First-principles data

GGA-PBEsol gives HfO2:Al (Pca2₁, 12.5% cation-site substitution, 3.12% of O sites vacant for charge balance) ((111)-oriented film at 0% epitaxial strain, biaxial, one Hf28Al4O62 special quasirandom structure, uniform switching through the Pbcm phase, oxygen ions passing through the cation planes) (remark: the same calculation in r2SCAN+rVV10 missed its lab check; a more distorted form of the stress-free polar phase is lower; real films switch at far lower fields) an intrinsic coercive field from the maximum slope of the switching path, forward of 19.2 MV/cm and an intrinsic coercive field from max. dE/dP along the path, backward switching of 17.6 MV/cm.
r²SCAN predicts that Ca/Ti co-substituted wurtzite AlN with cation-site fractions of 16.7% Ca and 16.7% Ti ((0001) film with εxx = εyy = +3% in the film plane, one Al32Ca8Ti8N48 SQS supercell, all dipoles reversed together via the layered hexagonal structure) (remark: the same calculation in r2SCAN+rVV10 missed its lab check; real films switch at far lower fields) has an intrinsic coercive field from the maximum slope of the switching path, forward of 19.5 MV/cm and an intrinsic coercive field from max. dE/dP along the path, backward switching of 17.5 MV/cm.
r2SCAN+rVV10 predicts that wurtzite AlN with Zn on 16.7% of the cation sites and Si on 16.7% of the cation sites ((0001) film at 0% biaxial strain, one quasi-random Al32Zn8Si8N48 cell, uniform polarization reversal through the layered hexagonal structure) (remark: this method missed its lab check; real films switch at far lower fields) has an intrinsic coercive field from the maximum slope of the switching path, forward of 41.9 MV/cm and an intrinsic coercive field from max. dE/dP along the path, backward switching of 42.5 MV/cm.
GGA-PBEsol gives polar orthorhombic (Pca21) HfO2 with Ti on 6.25% of the cation sites ((001) film at +1% biaxial strain, one quasi-random Hf30Ti2O64 cell, uniform polarization reversal with oxygen crossing the cation planes, through Pbcm) (remark: the same calculation in r2SCAN+rVV10 missed its lab check; real films switch at far lower fields) an intrinsic coercive field from the maximum slope of the switching path, forward of 16.9 MV/cm and an intrinsic coercive field from max. dE/dP along the path, backward switching of 16.9 MV/cm.
LDA predicts that polar orthorhombic (Pca21) ZrO2 with N on 3.12% of the anion sites and compensating vacancies on 1.56% of the O sites ((111) film at 0% biaxial strain, Zr32O61N2 cell, uniform polarization reversal with the polar and spacer layers swapping roles) (remark: the same calculation in r2SCAN+rVV10 missed its lab check; real films switch at far lower fields) has an intrinsic coercive field from the maximum slope of the switching path, forward of 10.5 MV/cm and an intrinsic coercive field from max. dE/dP along the path, backward switching of 6.5 MV/cm.
r²SCAN predicts that polar orthorhombic (Pca21) ZrO2 with La on 6.25% of the cation sites and Nb on 6.25% of the cation sites ((001) film at -2% biaxial strain, one quasi-random Zr28La2Nb2O64 cell, uniform polarization reversal through the tetragonal structure) (remark: the same calculation in r2SCAN+rVV10 missed its lab check; real films switch at far lower fields) has an intrinsic coercive field from the maximum slope of the switching path, forward of 7.5 MV/cm and an intrinsic coercive field from max. dE/dP along the path, backward switching of 7.5 MV/cm.
r²SCAN predicts that wurtzite ZnO:Hf with 2.08% cation-site substitution and 2.08% of cation sites vacant for charge compensation (zero pressure, single Zn46HfO48 SQS realization, uniform (no nucleation or domain walls) switching through the layered hexagonal structure) (remark: the same calculation in r2SCAN+rVV10 missed its lab check; real films switch at far lower fields) has an intrinsic coercive field from the maximum slope of the switching path, forward of 13.7 MV/cm and an intrinsic coercive field from max. dE/dP along the path, backward switching of 13.8 MV/cm.
r²SCAN predicts that polar o-Hf0.5Zr0.5O2 with 12.5% of the cations replaced by Ti ((001)-oriented film at -2% epitaxial strain, biaxial, one Hf14Zr14Ti4O64 special quasirandom structure, uniform switching through the Pbcm phase, oxygen ions passing through the cation planes) (remark: the same calculation in r2SCAN+rVV10 missed its lab check; real films switch at far lower fields) has an intrinsic coercive field from the maximum slope of the switching path, forward of 13.2 MV/cm and an intrinsic coercive field from max. dE/dP along the path, backward switching of 13.3 MV/cm.
r²SCAN gives polar o-ZrO2 with 12.5% of the cations replaced by Ce ((111) layer under equibiaxial strain of -2%, one Zr28Ce4O64 special quasi-random cell, domain-wall-free polarization reversal through the tetragonal phase) (remark: the same calculation in r2SCAN+rVV10 missed its lab check; real films switch at far lower fields) an intrinsic coercive field from the maximum slope of the switching path, forward of 6.6 MV/cm and an intrinsic coercive field from max. dE/dP along the path, backward switching of 4.3 MV/cm.
r²SCAN gives polar orthorhombic (Pca21) ZrO2 with La on 6.25% of the cation sites and Ta on 6.25% of the cation sites ((001) film at 0% biaxial strain, one quasi-random Zr28La2Ta2O64 cell, uniform polarization reversal with the polar and spacer layers swapping roles) (remark: the same calculation in r2SCAN+rVV10 missed its lab check; real films switch at far lower fields) an intrinsic coercive field from the maximum slope of the switching path, forward of 6.8 MV/cm and an intrinsic coercive field from max. dE/dP along the path, backward switching of 7.4 MV/cm.
r²SCAN predicts that polar orthorhombic (Pca21) Hf0.5Zr0.5O2 with Sr on 6.25% of the cation sites and W on 6.25% of the cation sites (stress-free, one quasi-random Hf14Zr14Sr2W2O64 cell, uniform polarization reversal with the polar and spacer layers swapping roles) (remark: the same calculation in r2SCAN+rVV10 missed its lab check; real films switch at far lower fields) has an intrinsic coercive field from the maximum slope of the switching path, forward of 5.0 MV/cm and an intrinsic coercive field from max. dE/dP along the path, backward switching of 8.3 MV/cm.
GGA-PBEsol gives Be/Zr co-substituted wurtzite AlN with cation-site fractions of 4.17% Be and 4.17% Zr (zero pressure, single Al44Be2Zr2N48 SQS realization, uniform (no nucleation or domain walls) switching through the layered hexagonal structure) (remark: the same calculation in r2SCAN+rVV10 missed its lab check; real films switch at far lower fields) an intrinsic coercive field from the maximum slope of the switching path, forward of 23.2 MV/cm and an intrinsic coercive field from max. dE/dP along the path, backward switching of 23.4 MV/cm.